First-principles data

BEEF-vdW gives CuAu-ordered copper indium sulfide (P-4m2) (+3% (100) biaxial strain, out-of-plane dimension fixed) a lowest zone-centre optic mode frequency (negative when imaginary) of 63.25 cm⁻¹. PBEsol predicts that Mg2CuSn (F-43m) (cell parameters taken from Li2CuSn) has a lowest zone-centre optic mode frequency (negative when imaginary) of 136.7 cm⁻¹. SevenNet-0 (machine-learned potential) predicts that TiNbSi2As2 (P4mm) has a lowest zone-centre optic mode frequency (negative when imaginary) of 75.11 cm⁻¹. rev-vdW-DF2 gives Ca2BiSb2 (Immm) a lowest zone-centre optic mode frequency (negative when imaginary) of 43.70 cm⁻¹.